Calculated properties

| Crystal | Symmetry | Theory | Result |
|---|---|---|---|
| HfGeO4 | I-4m2 | SevenNet-0 (machine-learned potential) | shear modulus (Hill average) 53.80 GPa; Young's modulus (Hill average) 145.9 GPa; elastic constant C11 271.2 GPa; elastic constant C12 106.6 GPa; elastic constant C13 136.3 GPa; elastic constant C33 220.0 GPa |
| W5Mn | Cmmm, no. 65 | SevenNet-l3i5 (machine-learned potential) | shear modulus (Hill average) 79.97 GPa; Young's modulus (Hill average) 218.6 GPa; Poisson's ratio (Hill average) 0.367; longitudinal speed of sound in a polycrystal 4.653 km/s; transverse speed of sound in a polycrystal 2.135 km/s; elastic Debye temperature 288.1 K |
| K5AuAs2 | R-3m, no. 166 | DFT (PBEsol) | shear modulus (Hill average) 8.14 GPa; Young's modulus (Hill average) 21.50 GPa; elastic constant C11 35.89 GPa; elastic constant C12 17.37 GPa; elastic constant C13 5.73 GPa |
| Pb3Si3N8 | P-6, no. 174 | GAM | shear modulus (Hill average) 51.94 GPa; Young's modulus (Hill average) 131.6 GPa; elastic constant C11 154.3 GPa; elastic constant C12 75.83 GPa; elastic constant C13 31.03 GPa; elastic constant C33 268.2 GPa |
| CoAu2CuSn2 | C2/m | PET-OMat-S (machine-learned potential) | shear modulus (Hill average) 30.54 GPa; Young's modulus (Hill average) 82.83 GPa; Poisson's ratio (Hill average) 0.356; longitudinal speed of sound in a polycrystal 3.449 km/s; transverse speed of sound in a polycrystal 1.631 km/s; elastic Debye temperature 207.8 K |
| CaCoC | P4/nmm, no. 129 | PET-OMat-S (machine-learned potential) | shear modulus (Hill average) 49.31 GPa; Young's modulus (Hill average) 119.6 GPa; elastic constant C11 223.8 GPa; elastic constant C12 74.38 GPa; elastic constant C13 23.04 GPa; elastic constant C33 65.96 GPa |
| Co3AgCu3 | Imm2, no. 44 | EAM (force field) | shear modulus (Hill average) 44.37 GPa; Young's modulus (Hill average) 119.5 GPa; Poisson's ratio (Hill average) 0.346; longitudinal speed of sound in a polycrystal 4.576 km/s; transverse speed of sound in a polycrystal 2.219 km/s; elastic Debye temperature 319.8 K |
| CeAsSb | P4/nmm, no. 129 | hybrid DFT (HSE06) | shear modulus (Hill average) 48.19 GPa; Young's modulus (Hill average) 121.4 GPa; elastic constant C11 156.0 GPa; elastic constant C12 78.77 GPa; elastic constant C13 40.71 GPa; elastic constant C33 134.7 GPa |